DFT results

Formula	Space group	System	Method	Remark	Result
Ba3GeO5	P-43m	electrons	HSE06 + SOC	-	Seebeck coefficient S at T = 300 K and doping concentration 1e+18 cm⁻³ -378 uV/K; Seebeck coefficient S at T = 300 K and doping concentration 1e+19 cm⁻³ -190 uV/K; Seebeck coefficient S at T = 300 K and doping concentration 1e+20 cm⁻³ -57 uV/K
K2CuVS4	Fddd	p-type conduction	HSE06 + SOC	-	Seebeck coefficient S at T = 300 K and doping concentration 1e+18 cm⁻³ 662 uV/K; Seebeck coefficient S at T = 300 K and doping concentration 1e+19 cm⁻³ 464 uV/K; Seebeck coefficient S at T = 300 K and doping concentration 1e+20 cm⁻³ 269 uV/K; Seebeck coefficient S at T = 300 K and doping concentration 1e+21 cm⁻³ 100 uV/K
NbAs2	C2/m	n-type conduction	r²SCAN + SOC	The undoped crystal's own electrons and holes change the coefficient by 10 μV/K or more up to 10²⁰ per cm³ at 300 K, up to 10²⁰ at 600 K and up to 10²⁰ at 900 K, and the second set's often at heavier doping and lower temperature too. Those values, of which some even have their sign reversed, hang on the overlap, and on giving electrons and holes the same relaxation time. r2SCAN can close a real gap. HSE06 gives these bands no gap	Seebeck coefficient S at T = 300 K and doping concentration 1e+18 cm⁻³ 2 uV/K; Seebeck coefficient S at T = 300 K and doping concentration 1e+19 cm⁻³ 0 uV/K; Seebeck coefficient S at T = 300 K and doping concentration 1e+20 cm⁻³ -20 uV/K; Seebeck coefficient S at T = 300 K and doping concentration 1e+21 cm⁻³ -28 uV/K
Na2B12H12	P21/c	holes	r²SCAN + SOC	The holes are so heavy that they may hop rather than move in bands, which the calculation assumes	Seebeck coefficient S at T = 300 K and doping concentration 1e+18 cm⁻³ 800 uV/K; Seebeck coefficient S at T = 300 K and doping concentration 1e+19 cm⁻³ 601 uV/K; Seebeck coefficient S at T = 300 K and doping concentration 1e+20 cm⁻³ 403 uV/K; Seebeck coefficient S at T = 300 K and doping concentration 1e+21 cm⁻³ 205 uV/K
LiBiF6	R-3	electrons	r²SCAN + SOC	-	Seebeck coefficient S at T = 300 K and doping concentration 1e+18 cm⁻³ -526 uV/K; Seebeck coefficient S at T = 300 K and doping concentration 1e+19 cm⁻³ -330 uV/K; Seebeck coefficient S at T = 300 K and doping concentration 1e+20 cm⁻³ -150 uV/K; Seebeck coefficient S at T = 300 K and doping concentration 1e+21 cm⁻³ -42 uV/K
Sc2Te3	Fddd	n-type conduction	HSE06 + SOC	-	Seebeck coefficient S at T = 300 K and doping concentration 1e+18 cm⁻³ -479 uV/K; Seebeck coefficient S at T = 300 K and doping concentration 1e+19 cm⁻³ -294 uV/K; Seebeck coefficient S at T = 300 K and doping concentration 1e+20 cm⁻³ -120 uV/K; Seebeck coefficient S at T = 300 K and doping concentration 1e+21 cm⁻³ -30 uV/K
laurionite-type Ba(OH)Cl	-	p-type conduction	HSE06 + SOC	-	Seebeck coefficient S at T = 300 K and doping concentration 1e+18 cm⁻³ 690 uV/K; Seebeck coefficient S at T = 300 K and doping concentration 1e+19 cm⁻³ 492 uV/K; Seebeck coefficient S at T = 300 K and doping concentration 1e+20 cm⁻³ 300 uV/K; Seebeck coefficient S at T = 300 K and doping concentration 1e+21 cm⁻³ 125 uV/K
Pb2CdO2Cl2	C2/m	n-type conduction	HSE06 + SOC	-	Seebeck coefficient S at T = 300 K and doping concentration 1e+18 cm⁻³ -479 uV/K; Seebeck coefficient S at T = 300 K and doping concentration 1e+19 cm⁻³ -284 uV/K; Seebeck coefficient S at T = 300 K and doping concentration 1e+20 cm⁻³ -112 uV/K; Seebeck coefficient S at T = 300 K and doping concentration 1e+21 cm⁻³ -21 uV/K
BiMgO3	R3	p-type conduction	HSE06 + SOC	-	Seebeck coefficient S at T = 300 K and doping concentration 1e+18 cm⁻³ 694 uV/K; Seebeck coefficient S at T = 300 K and doping concentration 1e+19 cm⁻³ 496 uV/K; Seebeck coefficient S at T = 300 K and doping concentration 1e+20 cm⁻³ 297 uV/K; Seebeck coefficient S at T = 300 K and doping concentration 1e+21 cm⁻³ 105 uV/K
4H-ZnS	-	n-type conduction	r²SCAN + SOC	-	Seebeck coefficient S at T = 300 K and doping concentration 1e+20 cm⁻³ -30 uV/K
K2CuAs	Cmcm	p-type conduction	r²SCAN + SOC	The undoped crystal's own electrons and holes change the coefficient by 10 μV/K or more up to 10¹⁸ per cm³ at 900 K, and the second set's often at heavier doping and lower temperature too. Those values hang on the gap, and on giving electrons and holes the same relaxation time. r2SCAN usually makes a gap too narrow. HSE06 gives these bands a gap of 1.87 eV	Seebeck coefficient S at T = 300 K and doping concentration 1e+18 cm⁻³ 636 uV/K; Seebeck coefficient S at T = 300 K and doping concentration 1e+19 cm⁻³ 440 uV/K; Seebeck coefficient S at T = 300 K and doping concentration 1e+20 cm⁻³ 256 uV/K; Seebeck coefficient S at T = 300 K and doping concentration 1e+21 cm⁻³ 119 uV/K
SrPS4	P-1	n-type conduction	HSE06 + SOC	-	Seebeck coefficient S at T = 300 K and doping concentration 1e+18 cm⁻³ -644 uV/K; Seebeck coefficient S at T = 300 K and doping concentration 1e+19 cm⁻³ -447 uV/K; Seebeck coefficient S at T = 300 K and doping concentration 1e+20 cm⁻³ -260 uV/K; Seebeck coefficient S at T = 300 K and doping concentration 1e+21 cm⁻³ -93 uV/K
C12H2AgBr2N4	P-1	p-type conduction	HSE06 + SOC	-	Seebeck coefficient S at T = 300 K and doping concentration 1e+18 cm⁻³ 643 uV/K; Seebeck coefficient S at T = 300 K and doping concentration 1e+19 cm⁻³ 445 uV/K; Seebeck coefficient S at T = 300 K and doping concentration 1e+20 cm⁻³ 250 uV/K; Seebeck coefficient S at T = 300 K and doping concentration 1e+21 cm⁻³ 64 uV/K
Sr4P2Te	Fd-3m	n-type conduction	HSE06 + SOC	-	Seebeck coefficient S at T = 300 K and doping concentration 1e+18 cm⁻³ -382 uV/K; Seebeck coefficient S at T = 300 K and doping concentration 1e+19 cm⁻³ -194 uV/K; Seebeck coefficient S at T = 300 K and doping concentration 1e+20 cm⁻³ -63 uV/K
BiTaO4	Pnc2	electrons	r²SCAN + SOC	-	Seebeck coefficient S at T = 300 K and doping concentration 1e+18 cm⁻³ -642 uV/K; Seebeck coefficient S at T = 300 K and doping concentration 1e+19 cm⁻³ -444 uV/K; Seebeck coefficient S at T = 300 K and doping concentration 1e+20 cm⁻³ -253 uV/K; Seebeck coefficient S at T = 300 K and doping concentration 1e+21 cm⁻³ -88 uV/K
WSe2	P63mc	p-type conduction	HSE06 + SOC	-	Seebeck coefficient S at T = 300 K and doping concentration 1e+18 cm⁻³ 509 uV/K; Seebeck coefficient S at T = 300 K and doping concentration 1e+19 cm⁻³ 317 uV/K; Seebeck coefficient S at T = 300 K and doping concentration 1e+20 cm⁻³ 160 uV/K; Seebeck coefficient S at T = 300 K and doping concentration 1e+21 cm⁻³ 31 uV/K